TiRb2Cl4Br2 in I4/mmm (+2.4% biaxial (001) strain at constant perpendicular cell length) was studied in SCAN0, where its calculated energy gap equals 4.07 eV.

CuZn2As in Fm-3m was studied in r²SCAN, where its calculated energy gap equals 0.00 eV.

Within HSE, BSe (boron monoselenide) in P6_3mc is found to have a calculated energy gap of 0.00 eV.

Cd3ZnMg2S2Se4 in P1 was studied in GGA-PBEsol, where its calculated energy gap equals 1.46 eV.

Within rSCAN, Ga3In3P5As in P3m1 is found to have a calculated energy gap of 0.60 eV.

Ca4NPTe in Cmcm was studied in GGA-PBEsol, where its calculated energy gap equals 0.62 eV.

Within DFT-LDA, LaAu2Ga2 in I4/mmm is found to have a calculated energy gap of 0.00 eV.

ZnAu2Sr in R-3m was studied in HSE03+SOC, where its calculated energy gap equals 0.00 eV.

Within HSE, Cu2CdMg in I4/mmm (lattice parameters set to MgAgCu2 values) is found to have a calculated energy gap of 0.00 eV.

InCoMn2 in F-43m (-1.5% isotropic strain within the (111) plane) was studied in HISS (remark: not the ground state), where its calculated energy gap equals 0.00 eV.

Within GW (G0W0 from r2SCAN), AlB2P3 in P3m1 (at 4 GPa) is found to have a calculated energy gap of 0.93 eV.

B5N2As3 in R3m (under 3 GPa) was studied in HSE (remark: doubtful), where its calculated energy gap equals 0.43 eV.